## protonolysis reaction HfH2F2(g) + H2(g) → HfH3F(g) + HF(g)
PW6B95-D3(BJ)//ωB97X-D3(BJ) results
remark: the same calculation in ωB97M-V missed its lab check on transition metals' reaction enthalpies
reaction enthalpy at 298 K: 233.0 kJ/mol